DFT-LDA run on polar orthorhombic (Pca21) Hf0.25Zr0.75O2 with Ga on 6.25% of the cation sites and compensating vacancies on 1.56% of the O sites, stress-free, one quasi-random Zr23Hf7Ga2O63 cell, uniform polarization reversal with the polar and spacer layers swapping roles (remark: not checked against measurements) finished: switching barrier = 36.6 meV per formula unit, energy of the reversed state relative to the start, with the dopants left in place = 25.4 meV per formula unit, spontaneous polarization (half the charge switched along c) = 47.1 μC/cm²
DFT-LDA run on In-La co-doped wurtzite AlN with 8.33% In and 8.33% La on the cation sites, fully relaxed, one Al40In4La4N48 SQS, uniform switching through the layered hexagonal (P6_3/mmc) structure (remark: not checked against measurements) finished: switching barrier = 271.4 meV per formula unit, energy of the reversed state relative to the start, with the dopants left in place = 4.7 meV per formula unit, spontaneous polarization (half the charge switched along c) = 126.3 μC/cm²
GGA-PBEsol run on polar orthorhombic (Pca21) Hf0.5Zr0.5O2 with Tb on 18.8% of the cation sites and compensating vacancies on 4.69% of the O sites, stress-free, one quasi-random Hf13Zr13Tb6O61 cell, uniform polarization reversal with oxygen crossing the cation planes, through Pbcm (remark: not checked against measurements; the polar phase is strongly distorted; a more distorted form of the stress-free polar phase is lower) finished: switching barrier = 125.0 meV per formula unit, energy of the reversed state relative to the start, with the dopants left in place = 36.7 meV per formula unit, spontaneous polarization (half the charge switched along c) = 71.3 μC/cm²
r2SCAN+rVV10 run on Ca/Mo co-substituted Pca2₁ ZrO2 (Ca on 6.25% of cation sites, Mo on 6.25% of cation sites), stress-free, one Zr28Ca2Mo2O64 SQS, most favourable unconstrained ferroelectric reversal path identified in a cell of 32 f.u. (remark: not checked against measurements; the path passes a structure below both polar states; its saddle is one of uniform reversal) finished: switching barrier = 9.4 meV per formula unit
GGA-PBEsol run on polar orthorhombic (Pca21) HfO2 with La on 6.25% of the cation sites and compensating vacancies on 1.56% of the O sites, (001) film at +2% biaxial strain, one quasi-random Hf30La2O63 cell, uniform polarization reversal with oxygen crossing the cation planes, through Pbcm (remark: not checked against measurements) finished: switching barrier = 160.4 meV per formula unit, energy of the reversed state relative to the start, with the dopants left in place = 6.6 meV per formula unit, spontaneous polarization (half the charge switched along c) = 69.4 μC/cm²
GGA-PBEsol run on wurtzite ZnO with Be on 8.33% of the cation sites, (0001) film at 0% biaxial strain, one quasi-random Zn44Be4O48 cell, lowest unconstrained path found for polarization reversal in 48 formula units (remark: not checked against measurements) finished: switching barrier = 56.6 meV per formula unit
r²SCAN run on polar orthorhombic (Pca21) Hf0.5Zr0.5O2 with Sr on 3.12% of the cation sites and compensating vacancies on 1.56% of the O sites, (111) film at -1% biaxial strain, one quasi-random Zr16Hf15SrO63 cell, uniform polarization reversal with the polar and spacer layers swapping roles (remark: not checked against measurements) finished: switching barrier = 53.5 meV per formula unit, energy of the reversed state relative to the start, with the dopants left in place = 23.7 meV per formula unit, spontaneous polarization (half the charge switched along c) = 48.6 μC/cm²
DFT-LDA run on polar orthorhombic (Pca21) HfO2 with Ba on 3.12% of the cation sites and Mo on 3.12% of the cation sites, stress-free, one quasi-random Hf30BaMoO64 cell, uniform polarization reversal with oxygen crossing the cation planes, through Pbcm (remark: not checked against measurements) finished: switching barrier = 143.1 meV per formula unit, energy of the reversed state relative to the start, with the dopants left in place = 0.6 meV per formula unit, spontaneous polarization (half the charge switched along c) = 67.0 μC/cm²
r2SCAN+rVV10 run on Ba/Nb co-substituted Pca2₁ HfO2 (Ba on 6.25% of cation sites, Nb on 12.5% of cation sites), stress-free, one Hf26Nb4Ba2O64 SQS, most favourable unconstrained ferroelectric reversal path identified in a cell of 32 f.u. (remark: not checked against measurements; the saddle is unconfirmed) finished: switching barrier = 22.7 meV per formula unit
HSE06 on r2SCAN+rVV10 geometries run on La,Sc-codoped polar orthorhombic (Pca2_1) ZrO2 with La on 3.12% and Sc on 3.12% of the cation sites and compensating vacancies on 1.56% of the O sites, stress-free, one Zr30LaScO63 SQS, most favourable unconstrained ferroelectric reversal path identified in a cell of 32 f.u. (remark: not checked against measurements) finished: switching barrier = 26.8 meV per formula unit
r²SCAN run on Mg-Hf co-doped wurtzite Al0.75Sc0.25N with 8.33% Mg and 8.33% Hf on the cation sites, stress-free, one Al28Sc12Hf4Mg4N48 SQS, most favourable unconstrained ferroelectric reversal path identified in a cell of 48 f.u. (remark: not checked against measurements) finished: switching barrier = 54.4 meV per formula unit
r2SCAN+rVV10 run on Ge/Ce co-substituted Pca2₁ Hf0.5Zr0.5O2 (Ge on 6.25% of cation sites, Ce on 6.25% of cation sites), unstressed, one Hf14Zr14Ge2Ce2O64 SQS, uniform polarization inversion, SA-type oxygen displacement across the cation planes, Pbcm structure on the path (remark: not checked against measurements) finished: switching barrier = 145.7 meV per formula unit, energy of the reversed state relative to the start, with the dopants left in place = -5.8 meV per formula unit, spontaneous polarization (half the charge switched along c) = 77.2 μC/cm²
GGA-PBEsol run on polar Pca2₁ ZrO2 containing Be on 3.12% of cation sites together with compensating O-site vacancies on 1.56% of O sites, (001) film, +2% biaxial strain, Zr31BeO63 SQS cell, homogeneous polarization switching via Pbcm with O crossing the cation planes (remark: not checked against measurements) finished: switching barrier = 143.3 meV per formula unit, energy of the reversed state relative to the start, with the dopants left in place = 14.5 meV per formula unit, spontaneous polarization (half the charge switched along c) = 73.7 μC/cm²
r2SCAN+rVV10 run on polar orthorhombic HfO2 doped with 3.12% Sr (cation-site basis) with both compensating (1.56%) and uncompensated (3.12%) vacancies on the O sites, σ = 0, one Hf31SrO61 SQS supercell, coherent polarization reversal with polar/spacer layer exchange (remark: not checked against measurements) finished: switching barrier = 75.0 meV per formula unit, energy of the reversed state relative to the start, with the dopants left in place = 35.0 meV per formula unit, spontaneous polarization (half the charge switched along c) = 48.1 μC/cm²
DFT-LDA run on wurtzite ZnO with Cd on 25% of the cation sites, (0001) film at +2% biaxial strain, one quasi-random Zn36Cd12O48 cell, lowest unconstrained path found for polarization reversal in 48 formula units (remark: not checked against measurements) finished: switching barrier = 50.5 meV per formula unit
GGA-PBEsol run on polar Pca2₁ Hf0.5Zr0.5O2 containing Er on 6.25% of cation sites together with compensating O-site vacancies on 1.56% of O sites, (001) thin film, 0% epitaxial strain, one Hf15Zr15Er2O63 SQS supercell, lowest unconstrained path found for ferroelectric switching of 32 f.u. (remark: not checked against measurements; the path passes a structure below both polar states) finished: switching barrier = 30.9 meV per formula unit
GGA-PBEsol run on tin-doped ZrO2 in the polar Pca2_1 phase, Sn on 6.25% of cation sites, (111) film, 0% biaxial strain, Zr30Sn2O64 SQS cell, homogeneous polarization switching via the tetragonal phase (remark: not checked against measurements) finished: switching barrier = 37.6 meV per formula unit, energy of the reversed state relative to the start, with the dopants left in place = 0.9 meV per formula unit, spontaneous polarization (half the charge switched along c) = 52.5 μC/cm²
DFT-LDA run on Mg-Zr co-doped wurtzite GaN with 8.33% Mg and 8.33% Zr on the cation sites, (0001) thin film, +2% epitaxial strain, one Ga40Mg4Zr4N48 SQS supercell, lowest unconstrained path found for ferroelectric switching of 48 f.u. (remark: not checked against measurements) finished: switching barrier = 93.3 meV per formula unit
r2SCAN+rVV10 run on Zr-doped wurtzite Zn0.67Mg0.33O with Zr on 2.08% of cation sites and charge-compensating vacancies on 2.08% of cation sites, fully relaxed, one Zn30Mg16ZrO48 SQS, uniform switching through the layered hexagonal (P6_3/mmc) structure (remark: not checked against measurements) finished: switching barrier = 25.8 meV per formula unit, energy of the reversed state relative to the start, with the dopants left in place = 2.1 meV per formula unit, spontaneous polarization (half the charge switched along c) = 71.4 μC/cm²
r²SCAN run on polar Pca2₁ Hf0.75Zr0.25O2 containing Ga on 12.5% of cation sites together with compensating O-site vacancies on 3.12% of O sites, σ = 0, one Hf21Zr7Ga4O62 SQS supercell, coherent polarization reversal with polar/spacer layer exchange (remark: not checked against measurements) finished: switching barrier = 59.3 meV per formula unit, energy of the reversed state relative to the start, with the dopants left in place = 49.7 meV per formula unit, spontaneous polarization (half the charge switched along c) = 37.9 μC/cm²
DFT-LDA run on wurtzite AlN with Be on 25% of the cation sites and Ge on 25% of the cation sites, stress-free, one quasi-random Al24Be12Ge12N48 cell, uniform polarization reversal through the layered hexagonal structure (remark: not checked against measurements) finished: switching barrier = 349.0 meV per formula unit, energy of the reversed state relative to the start, with the dopants left in place = 7.7 meV per formula unit, spontaneous polarization (half the charge switched along c) = 145.6 μC/cm²
DFT-LDA run on polar Pca2₁ HfO2 containing In on 6.25% of cation sites together with compensating O-site vacancies on 1.56% of O sites, (111) film, 0% biaxial strain, Hf30In2O63 SQS cell, homogeneous polarization switching via Pbcm with O crossing the cation planes (remark: not checked against measurements) finished: switching barrier = 182.6 meV per formula unit, energy of the reversed state relative to the start, with the dopants left in place = 12.5 meV per formula unit, spontaneous polarization (half the charge switched along c) = 67.8 μC/cm²
r2SCAN+rVV10 run on Ga-Lu co-doped wurtzite AlN with 4.17% Ga and 4.17% Lu on the cation sites, stress-free, one Al44Ga2Lu2N48 SQS, most favourable unconstrained ferroelectric reversal path identified in a cell of 48 f.u. (remark: not checked against measurements) finished: switching barrier = 88.4 meV per formula unit
HSE06 on r2SCAN+rVV10 geometries run on wurtzite AlN with Ca on 16.7% of the cation sites and Ti on 16.7% of the cation sites, (0001) film at +2% biaxial strain, one quasi-random Al32Ca8Ti8N48 cell, lowest unconstrained path found for polarization reversal in 48 formula units (remark: not checked against measurements) finished: switching barrier = 40.7 meV per formula unit